DFT results

## Cs2TcBr4I2 in I4/mmm, (100) surface, 7.8 Å film
r2SCAN results
density of states within about 0.2 eV of the Fermi level: 1.598 states/eV per atom

## tetragonal Hf2Nb2Zn in I4/mmm, no. 139
MS-B86bl results
density of states within about 0.2 eV of the Fermi level: 1.001 states/eV per atom

## Ti3Ga in Pm-3m
SG4 results
density of states within about 0.2 eV of the Fermi level: 0.944 states/eV per atom

## HfPd2Au6, (100) film, about 12 Å thick (on the ordered crystal's own axes), with Cu for the outermost Au
PBEsol results
density of states within about 0.2 eV of the Fermi level: 0.418 states/eV per atom

## hexagonal RhAl3 in P6_3/mmc, no. 194, (0001)-oriented surface, 11.6 Å film
rev-vdW-DF2 results
density of states within about 0.2 eV of the Fermi level: 0.540 states/eV per atom

## hexagonal PtCu3 in P6_3/mmc, no. 194, (0001)-oriented surface, 6.3 Å film
HSE06 results
density of states within about 0.2 eV of the Fermi level: 0.261 states/eV per atom

## trigonal Ni3Au2CuSn6 in P-3m1, no. 164, (10-10)-oriented surface, 10.6 Å film
LDA results
density of states within about 0.2 eV of the Fermi level: 0.551 states/eV per atom

## monoclinic Fe4Pd3Ni in C2/m, no. 12, (010)-oriented surface, 5.4 Å film
HSE06 results
density of states within about 0.2 eV of the Fermi level: 0.311 states/eV per atom
spin polarisation near the Fermi level: -23.26 %
largest spin moment on one atom: 3.451 μB

## trigonal YGaGe in P3m1, no. 156, (11-20)-oriented surface, 4.1 Å film
r2SCAN results
density of states within about 0.2 eV of the Fermi level: 0.510 states/eV per atom

## tetragonal LaAu2ZnGa in I-4m2, no. 119, (100)-oriented surface, 4.3 Å film
PBEsol results
density of states within about 0.2 eV of the Fermi level: 1.206 states/eV per atom

## Ir4Rh in I4/m
v2-sregTM results
density of states within about 0.2 eV of the Fermi level: 1.002 states/eV per atom

## rhombohedral MgB in R-3m, no. 166, (11-20)-oriented surface, 9.4 Å film
PBEsol results
remark: doubtful
density of states within about 0.2 eV of the Fermi level: 0.338 states/eV per atom

## orthorhombic V11Cr in Cmmm, no. 65, (010)-oriented surface, 12.5 Å film
r2SCAN results
density of states within about 0.2 eV of the Fermi level: 1.532 states/eV per atom

## hexagonal Ru3Ir in P-6m2, no. 187, (11-20)-oriented surface, 5.4 Å film
r2SCAN results
density of states within about 0.2 eV of the Fermi level: 1.400 states/eV per atom

## orthorhombic SrMg2Ag in Cmcm, no. 63, (001)-oriented surface, 16.9 Å film
WC results
density of states within about 0.2 eV of the Fermi level: 0.561 states/eV per atom

## monoclinic W4Mo2C3 in Cm, no. 8
PBEsol results
density of states within about 0.2 eV of the Fermi level: 0.588 states/eV per atom
shear modulus (Hill average): 172.5 GPa
Young's modulus (Hill average): 443.6 GPa
Poisson's ratio (Hill average): 0.286
longitudinal speed of sound in a polycrystal: 6.306 km/s
transverse speed of sound in a polycrystal: 3.454 km/s